[r²SCAN+rVV10] rhombohedral ordered SnCdSe0.5Te1.5 in R3m: energy of formation = -0.38 eV/atom
[r²SCAN+D3(BJ)] SrSnO2 in Pmmn (remark: doubtful: it includes the strain energy of another functional's geometry): energy of formation = -2.21 eV/atom